Calculated properties

4H-SiC (space group P6₃mc), vanadium dopant on a Si site, 4H, Si(k) site, charge state -1, 2 unpaired electrons, free-carrier scattering neglected, defect concentration 1 × 10²⁰ cm⁻³, directionally averaged
functional: PBEsol (partly with r2SCAN force constants) + T-matrix and Boltzmann transport
remark: the same calculation in r2SCAN missed its lab check on dopants that give free carriers; leaves out scattering by the defect's spin or reorientation; from a small supercell, whose images affect the defect strongly; sensitive to a small gap between the defect's levels
lattice thermal conductivity κL at 300 K in the mass-only approximation for defect scattering: 304 W/(m K)